DFT results

According to ωB97X-D3(BJ), an intermediate of the gas-phase ligand exchange RhCl3 + BBr3 → RhBrCl2 + BBr2Cl (singlet, with both the old and the new bonds) has a distance between the B and Cl atoms that become bonded in the reaction of 1.85 Å and a B–Cl Mayer BO (bond made in the reaction) of 1.01.